Calculated properties

We ran RPBE//rev-vdW-DF2 on H2O* decomposition to OH* and H* on the (0001) face of ruthenium carrying 2.5 acetylacetonate groups per square nanometer (1.59 nm² cell, acac: acetylacetonate) (remark: not checked against measurements) and found that its ΔrE for separately adsorbed species is -0.35 eV.

When the post-reaction complex of the ligand exchange PtH(CH3)(CO)2 + BH3 → PtH2(CO)2 + BH2CH3 in the gas phase (singlet) is calculated with r2SCAN-D4//ωB97X-D3(BJ) (remark: not checked against measurements), the relative enthalpy ΔH at 298 K (isolated reactants taken as zero) is -118.2 kJ/mol.

We ran r2SCAN+rVV10 on an iridium adatom on platinum (111) (remark: the program warned about an electronic state) and found that its adatom–surface-atom exchange energy is -0.822 eV.

When a Si atom (bonded to 2 H and 2 N, and to O of the surface) of intact adsorbed SiH2(NMe2)2 on (-111)-oriented monoclinic HfO2 after surface hydroxylation (2.3 × 10¹⁴ terminal and 2.3 × 10¹⁴ bridging OH groups/cm²) (coverage 0.76 per nm²) is calculated with r2SCAN ΔSCF on r2SCAN+rVV10 geometries (remark: its lab check passed, but had no case like this; a bond of the surface opens), the EB(Si 2p3/2) (adsorbate-free surface E_vac = 0, calibrated to one experimental line) is 106.16 eV.

When a C atom (bonded to H, 2 C and Mo, and to W of the surface; C-C 1.43 Å, C-Mo 2.26 Å, C-surface W 2.45 Å) of intact adsorbed Mo(C6H6)2 on adsorbate-free W (110) facet (coverage 0.88 per nm²) is calculated with PBEsol ΔSCF on r2SCAN+rVV10 geometries (remark: its lab check passed, but had no case like this; partly dissociated, with a bond stretched by over 18%), the binding energy of the C 1s photoemission line (zero at the Fermi level, calibrated using one measured line) is 284.97 eV.

We ran r2SCAN+rVV10 on the etch step (*Ge)3GeH + I(g) → (*Ge)3Ge• + HI(g) (I• taking H) on Ge(111), with one H on each top Ge atom (1.25 nm² cell) and found that its change in outward dipole moment per cell after the reaction step and removal of any gaseous product, relative to the surface before the step is -0.03 e Å.

When Co on Ge's site in rutile GeO2 (space group P42/mnm) (charge 0, spin 1/2, about D2h symmetry, nucleus: O with 3 Ge at 1.88 to 1.91 Å, 3.92 Å from the atom with the most spin, mean of 8 alike) is calculated with HSE06, the ¹⁷O Fermi contact term is -0.42 MHz, the ¹⁷O anisotropic hfi parameter (A∥ − a)/2 is -0.41 MHz, the ¹⁷O quadrupolar coupling constant CQ is 8.03 MHz, the EFG asymmetry parameter η is 0.09, the net spin within the atom's Voronoi cell is 0.001 electrons and the integrated p spin density inside the atomic PAW sphere is 0.001 electrons.

We ran one-shot HSE06 on r2SCAN+rVV10 orbitals and geometries on an unsupported (010) nanosheet comprising 6 cationic layers of orthorhombic Pca21-ZrO2 (polar axis c, 2×1 cell, bare, doped with 2 Gd for Zr and 1 O vacancy per 54 Å² cell, dopants in the second cation layer) (remark: the same calculation in r2SCAN+rVV10 missed its lab check; the doped film is only metastable; the doped film is only metastable with the dopants in the middle; includes a rearrangement of a face with the dopants in the middle) and found that its dopant segregation energy ΔE_seg from the slab centre (negative when favoured) is 0.211 eV per Gd.

When randomly placed Cr atoms on Mo sites in Mo (space group Im-3m) (25.0 per 100 lattice sites, begun with parallel moments) is calculated with r2SCAN on PBEsol geometries (remark: from only two cells; some moments ended antiparallel, which may not be the lowest order; this functional tends to overestimate metals' moments), the average magnitude of the atomic magnetic moments is 0.15 μB and the max. abs. site magnetic moment is 1.65 μB.

We ran G0W0@ωB97X-D3(BJ)//ωB97X-D3(BJ) on gaseous PH(NEt2)2 (name: bis(diethylamino)phosphine) and found that its electron binding energy of occupied level 7, numbered downward from the highest with degenerate levels taken together is 12.8 eV, its electron binding energy of occupied level 8, numbered downward from the highest with degenerate levels taken together is 13.1 eV, its electron binding energy of occupied level 9, numbered downward from the highest with degenerate levels taken together is 13.4 eV, its electron binding energy of occupied level 10, numbered downward from the highest with degenerate levels taken together is 14.1 eV, its electron binding energy of occupied level 11, numbered downward from the highest with degenerate levels taken together is 14.1 eV and its electron binding energy of occupied level 12, numbered downward from the highest with degenerate levels taken together is 14.5 eV.

When VO(H3SiO4)(OH)(H2O)3+ + H4SiO4 = VO(H3SiO4)2(H2O)3+ + H2O (aqueous) (ligand, in any protonation state: silicate) is calculated with ωB97M-V/C-PCM//B3LYP-D4 with no outer waters (remark: not checked against measurements, and ωB97M-V/SMD's mean absolute error on binding constants is 9.3 log units), the log10 equilibrium constant (25 °C) is -0.4.

When the N–Zr complex (N_O–Zr_La) in hexagonal La2O3 (charge +3, spin 1/2, on the O site with 4 La at a mean 2.39 Å, about C1 symmetry, nucleus: La with 6 O at 2.33 to 2.74 Å and 1 N at 2.57 Å, 2.57 Å from the atom with the most spin) is calculated with r2SCAN on HSE06 geometries (remark: the isotropic part lacks core polarization), the ¹³⁹La isotropic hyperfine coupling constant is -11.0 MHz and the ¹³⁹La dipolar hyperfine term A_dip (A∥ = A_iso + 2A_dip) is 1.55 MHz.

We ran HSE06 on Mg on In's site next to Sn on In's site in bixbyite In2O3 (space group Ia-3) (in its lowest form at each charge) (remark: the supercell may bias an open shell's anisotropy; not checked against measurements) and found that its lowest eigenvalue of the elastic dipole tensor in charge state +1, with the Fermi level at the VBM (positive for lattice expansion) is -9.5 eV, its middle principal elastic dipole moment at charge +1, Fermi level at VBM (sign convention: positive expands the crystal) is -5.9 eV and its highest elastic dipole principal value for the defect with charge +1, Fermi level at the top of the valence band (expansion positive) is -3.2 eV.

We ran r2SCAN+rVV10 on r2SCAN geometries on an additional ruthenium atom in the amorphous TeO2 matrix (Fermi level at mid-gap) (remark: not checked against measurements; a learned potential made the glass) and found that its most stable charge state is 1 e.

We ran PBEsol on a single Mg adatom on a WSe2 monolayer (remark: the same calculation in r2SCAN+rVV10 missed its lab check on barriers) and found that its Ed (hopping, easiest direction) is 0.065 eV.

When the etch step (*O)SiF3 + H(g) → *O• + SiHF3(g) (H• breaking the last Si-O back bond, from the Si side; once the site has reacted with 2 HF) on amorphous SiO2 film surface carrying 4.1 fluorine atoms per nm² (at a site where one Si atom starts bonded to F at 1.56, F at 1.57, F at 1.57, O at 1.60 Å, 1.45 nm² cell) is calculated with transition-state theory on HSE06-D3(BJ)//r2SCAN+rVV10 (remark: this method missed its lab check on barriers; one patch of a glass that a learned potential made; one site of one small amorphous model; other bonds change too; semilocal DFT tends to lower or remove radicals' barriers; the products lie above the transition state; the surface is metastable, as it has a lower form), the log10 of the rate in s⁻¹ at which a free site reacts over the barrier with the gas at 1 Torr, 25 °C is -31.1, the log10 of the rate in s⁻¹ at which a free site reacts over the barrier with the gas at 1 Torr, 250 °C is -15.6 and the log10 of the rate in s⁻¹ at which a free site reacts over the barrier with the gas at 1 Torr, 600 °C is -7.3.

When I substituting for As (I_As) in cubic ordered In0.75Al0.25As (space group P-43m) (an ordered alloy) is calculated with DD-RSH-CAM, the minimum I–Al interatomic distance in charge state +2 is 2.83 Å and the displacement of I from the lattice site in charge state +2 is 0.01 Å.

We ran LDA on wurtzite AlN with Ca on 8.33% of the cation sites and Zr on 8.33% of the cation sites ((0001) film at +3% biaxial strain, one quasi-random Al40Ca4Zr4N48 cell, lowest unconstrained path found for polarization reversal in 48 formula units) (remark: not checked against measurements) and found that its ferroelectric switching barrier is 57.5 meV per formula unit.

We ran ωB97X-D3(BJ) on the gas-phase protolysis SiBr2(OH)2 + H2O → SiBr(OH)3 + HBr and found that its entropy change of the reaction at 298 K and 1 bar is -8.5 J/(mol K) and its ΣZPE(products) − ΣZPE(reactants) is -5.3 kJ/mol.

We ran DLPNO-CCSD(T)/CBS//B3LYP-D4 plus ωB97M-V/SMD solvation on the aqueous cleavage of the Si-H bond of SiH2(NH2)-H (a cluster model of hydrogen-rich nitride or polysilazane) by HF2⁻ (3 further explicit waters, etchant at 1 mol/L, an alternative to the lowest path found, associative path) (remark: this method missed its lab check) and found that its Gibbs free energy barrier at 25 °C (largest rise from the reactants or any preceding minimum) is 77.1 kJ/mol.

When HfO2 + 3.12 at.% Ba + 3.12 at.% Mo (cation basis), orthorhombic Pbca, antipolar (stress-free, one quasi-random Hf30BaMoO64 cell) is calculated with r²SCAN (remark: not checked against measurements), the shortest edge length of the pseudo-cubic unit cell is 5.028 Å, the intermediate edge length of the pseudocubic cell is 5.087 Å and the max(apc, bpc, cpc) is 5.245 Å.

We ran rev-vdW-DF2 on an ordered monolayer of the phosphonic acid C10H6F17O3P (R-PO(OH)2 → RPO3* + H2, R = 1H,1H,2H,2H-perfluorodecyl) on Ag(111) (clean surface) (2.32 molecules per nm², 1 per cell) (remark: not checked against measurements) and found that its reaction energy per molecule relative to the uncoated surface and gas-phase molecules (negative = favorable) is -0.46 eV, its monolayer formation energy per unit area from the uncoated surface and the gas (negative if favourable) is -1.1 eV/nm² and its bare-surface work function Φ0 is 4.77 eV.

When interstitial Sb in TiN (space group Fm-3m) is calculated with r²SCAN (remark: not checked against measurements; it pushes an atom of N off its site), the solution energy of Sb relative to bulk Sb is 14.74 eV.

When Fe on Ga's site next to P on N's site in wurtzite GaN (space group P63mc) (charge 0, spin 5/2, about C3v symmetry, nucleus: Ga with 4 N at 1.96 to 1.97 Å, 5.54 Å from the atom with the most spin) is calculated with r2SCAN on HSE06 geometries, the ⁶⁹Ga quadrupole coupling constant is 5.18 MHz and the net spin within the atom's Voronoi cell is 0.003 electrons.